When a vacant magnesium site paired with a substitutional nitrogen impurity at the oxygen site in magnesium oxide (MgO) [No. 225] (charge 0, spin 1/2, about Cs symmetry, nucleus: Mg with 5 O at 2.00 to 2.15 Å, 2.55 Å from the atom with the most spin) is calculated with DD-PBE0 on HSE06 geometries (remark: this charge is never the stable one), the CQ(²⁵Mg) is 10.9 MHz and the integrated spin magnetization in the atom's Voronoi volume is 0.006 electrons.